Th diffusion along the Σ5 (310)[001] symmetric tilt grain boundary in fcc Ir
functional: DFT-PBEsol
remark: the same calculation in r2SCAN missed its lab check
segregation energy from the Ir lattice interior, most stable bulk site as reference (negative = stable segregation): -3.90 eV

C diffusion along the coincidence interface of Ir(111) with TiN(001), 16:11 coincidence cell, rotation angle 4.3°, TiN strained by 3.6% and 0.3%
functional: DFT-r2SCAN
remark: this method missed its lab check; an idealized interface
segregation energy from the Ir lattice interior, most stable bulk site as reference (negative = stable segregation): -2.37 eV

S diffusion along the coincidence interface of Ir(111) with Al-terminated α-Al2O3(0001), matched at 3:1 surface cells, rotated by 30°, Al2O3 strained by -1.1% and -1.1%
functional: DFT-PBEsol
remark: the same calculation in r2SCAN missed its lab check; an idealized interface; the cell's two interfaces act on each other across the thin layer
segregation energy from the Ir lattice interior, most stable bulk site as reference (negative = stable segregation): -1.49 eV

Cl diffusion along the coincidence interface of Ir(111) with two sheets of graphene, matched at 13:16 surface cells, rotated by 13.9°, graphene strained by -0.5% and -0.5%
functional: r2SCAN+rVV10
remark: the same calculation in r2SCAN missed its lab check; an idealized interface
segregation energy from the Ir lattice interior, most stable bulk site as reference (negative = stable segregation): -4.49 eV